First-principles data

Na3LiAgCl3Br2 in Imm2 was studied in PBE0 (remark: doubtful: it includes the strain energy of another functional's geometry), where its energy relative to the composition-weighted average of Na$_{4}$AgCl$_{3}$Br$_{2}$ and Li$_{4}$AgCl$_{3}$Br$_{2}$ in their Immm forms equals 8.207 meV per atom.